Simulation summary

When ordered Pd2Ge0.5Si0.5 in C2/m, #12 is calculated with GGA-PBEsol, the D_calc is 9.337 g cm⁻³, the mean NN distance is 2.446 Å, the lattice parameter a is 6.922 Å, the lattice parameter b is 4.088 Å, the cell parameter along the c axis is 6.949 Å and the ∠(a, c) of the conventional cell is 107.8 °.
We ran GGA-PBEsol on Rb2Pd3Te4 in Fddd and found that its D_calc is 6.081 g cm⁻³, its mean NN distance is 2.872 Å, its lattice parameter a is 6.774 Å, its lattice parameter b is 11.67 Å, its cell parameter along the c axis is 27.64 Å and its average distance from the Te site to its 3 nearest neighbors is 2.616 Å.
When A15 V3Co is calculated with GGA-PBEsol, the D_calc is 7.270 g cm⁻³, the mean NN distance is 2.363 Å, the lattice parameter a is 4.591 Å and the average distance from the Co site to its 12 nearest neighbors is 2.566 Å. Experiment gives it a = 4.675 Å (cubic).
We ran GGA-PBEsol on Ti3NbSi4 in Pmmm, #47 and found that its D_calc is 4.997 g cm⁻³, its mean NN distance is 2.585 Å, its lattice parameter a is 3.550 Å, its lattice parameter b is 4.316 Å, its cell parameter along the c axis is 7.567 Å and its average distance from the Nb site to its 12 nearest neighbors is 2.765 Å.
When ordered Al0.5In1.5O3 in R32, #155 (R3 order with 38% unlike pairs) is calculated with r2SCAN meta-GGA, the D_calc is 6.667 g cm⁻³, the mean NN distance is 2.011 Å, the lattice parameter a is 5.334 Å and the cell parameter along the c axis is 28.35 Å.
We ran r2SCAN meta-GGA on 4H-SiC in P63mc, #186 (started as P63mc (form 2)) and found that its D_calc is 3.225 g cm⁻³, its mean NN distance is 1.884 Å, its lattice parameter a is 3.077 Å, its cell parameter along the c axis is 10.07 Å and its shortest Si–X distance (X any atom) is 1.883 Å. Measurements on SiC (P63mc) find a density of 3.2 g/cm³ (4H) and a = 3.073, c = 10.053 Å (4H, 300 K, X-ray diffraction).
We ran GGA-PBE on SC16 AlAs and found that its D_calc is 3.909 g cm⁻³, its mean NN distance is 2.440 Å, its lattice parameter a is 7.023 Å and its average distance from the Al site to its 4 nearest neighbors is 2.510 Å. Experiment gives AlAs (cubic, F-43m) a density of 3.76 g/cm³ (300 K).
When ZnPtP2 in R3m, #160 is calculated with GGA-PBEsol, the D_calc is 7.057 g cm⁻³, the mean NN distance is 2.292 Å, the lattice parameter a is 3.844 Å, the cell parameter along the c axis is 17.79 Å and the average distance from the Pt site to its 4 nearest neighbors is 2.290 Å.
When fcc VH2 is calculated with GGA-PBEsol, the D_calc is 4.868 g cm⁻³, the mean NN distance is 1.804 Å, the lattice parameter a is 4.165 Å and the average distance from the V site to its 8 nearest neighbors is 1.804 Å. Measurements on it find a density of 4.55 g/cm³ and a = 4.24 Å (γ, fcc dihydride).
When SnZnO2 in Cm, #8 is calculated with rev-vdW-DF2, the D_calc is 6.129 g cm⁻³, the mean NN distance is 1.995 Å, the lattice parameter a is 5.154 Å, the lattice parameter b is 4.674 Å, the cell parameter along the c axis is 9.726 Å and the ∠(a, c) of the conventional cell is 91.73 °.
When ZnTe in F-43m (+2.4% biaxial strain in the (001) plane) is calculated with GGA-PBEsol, the D_calc is 5.624 g cm⁻³, the mean NN distance is 2.647 Å, the shortest Te–neighbor distance in the first coordination shell is 2.647 Å, the longest center-to-vertex distance in the Te coordination polyhedron is 2.647 Å and the (001) out-of-plane strain is -2.748 %. Experimentally, unstrained ZnTe (sphalerite, F-43m) has a density of 5.668 g/cm³.
When ordered HfS0.5Se1.5 in P3m1, #156 is calculated with PBE+D3(BJ), the D_calc is 7.367 g cm⁻³, the mean NN distance is 2.622 Å, the lattice parameter a is 3.684 Å, the cell parameter along the c axis is 24.01 Å and the average distance from the Hf site to its 6 nearest neighbors is 2.634 Å.
When AuO2 in Cmcm, #63 (+1.5% biaxial strain in the (001) plane) is calculated with PBE+D3(BJ), the D_calc is 9.138 g cm⁻³ and the (001) out-of-plane strain is -1.268 %.
When Na2LaLuS4 in C2/m, #12 is calculated with GGA-PBE, the D_calc is 4.243 g cm⁻³, the mean NN distance is 2.781 Å, the lattice parameter a is 13.54 Å, the lattice parameter b is 4.056 Å, the cell parameter along the c axis is 7.062 Å and the ∠(a, c) of the conventional cell is 99.87 °.
When Zr2S3Te in P3m1 is calculated with PBE+D3(BJ), the D_calc is 4.744 g cm⁻³, the mean NN distance is 2.610 Å, the lattice parameter a is 3.683 Å, the cell parameter along the c axis is 12.10 Å and the average distance from the Zr site to its 6 nearest neighbors is 2.643 Å.
We ran GGA-PBEsol on ZnSnNAs in R3m and found that its D_calc is 6.049 g cm⁻³, its mean NN distance is 2.161 Å, its lattice parameter a is 3.726 Å, its cell parameter along the c axis is 18.70 Å and its mean radius of the first coordination shell around the zinc site is 2.017 Å.